First-principles data

Task: estimate the hybrid DFT (HSE06) result for substitutional Ba on the Si site in 3C-SiC (charge +2, 4 unpaired electrons).
Answer: d_Ba–C (4 nearest C) 2.37 Å and radial force constant kr between Ba and each of its 4 nearest C neighbours 7.4 eV/Å²